Simulation summary

When a neutral Nb vacancy (site 2 of 3) in Zr3Nb3C2N4 [P4mm] (48-atom cell, from the pure elements) is calculated with PBEsol (remark: doubtful), the formation enthalpy is 4.0 eV.

We ran PBEsol on a Zn atom occupying a Cu lattice site (Zn_Cu) in Ag2CuTaTe4 [P-42m, no. 111] (1 in 4) and found that its theoretical largest energy gap near the Fermi level is 0.991 eV and its theoretical energy separation between the highest filled and lowest empty states is 0.000 eV.

We ran PBEsol on a Zn atom occupying a Hg lattice site (Zn_Hg) in HgGeSe [P3m1, no. 156] (1 in 9) and found that its mean density of states in a window of roughly ±0.4 eV centred on EF is 0.220 states/eV per atom.

When an O atom occupying a N lattice site (O_N) in Ti4InGeN2 [P-6m2, no. 187] (1 in 8) is calculated with r2SCAN, the lattice parameter a is 3.050 angstrom, the unit cell dimension c is 13.44 angstrom, the average distance from the dopant site to its 6 nearest neighbors is 2.129 angstrom and the atomic volume change ΔΩ/Ω0 is 0.050 %.

When AgAlSTe [Cc, no. 9] is calculated with PET-OMat-S (machine-learned potential), the G_VRH is 18.72 GPa, the isotropic Young's modulus in the Voigt–Reuss–Hill (VRH) scheme is 49.88 GPa, the Hill-averaged Poisson ratio is 0.332, the polycrystalline longitudinal sound velocity is 3.988 km/s, the polycrystalline shear wave velocity is 2.000 km/s and the Debye temperature from elastic wave velocities is 225.1 K.

We ran r2SCAN on Cs2ReFBr5 (100) [I4mm, no. 107] (11.2 Å film) (remark: not the ground state) and found that its electron affinity is 4.4 eV.

We ran BEEF-vdW on an As atom occupying a S lattice site (As_S) (next to 1 Mn and 2 Ti) in TiMnS4 [P2/m, no. 10] (1 in 24) and found that its mean density of states in a window of roughly ±0.4 eV centred on EF is 0.349 states/eV per atom, its spin polarisation of the electronic states near the Fermi level is -15.51 %, its total magnetic moment per cell is 16.54 μ_B and its largest on-site spin moment is 2.811 μ_B.

When hafnium germanate (100) [P-42_1m, no. 113] (6.9 Å film) is calculated with PBEsol, the electron affinity is 4.5 eV.